DFT results

## nickel monosilicide (NiSi) [Pnma, orthorhombic], MnP-type, b < a < c, uniaxial strain perpendicular to (001), transverse lattice vectors fixed
r2SCAN results
remark: the structure may change to another form before the highest stress; past the first instability in r2SCAN
min. Ni-Si distance at max. stress (neighbors defined at zero strain): 2.43 Å
maximum Ni–Si bond length at peak stress (bonds as defined in the unstrained crystal): 2.75 Å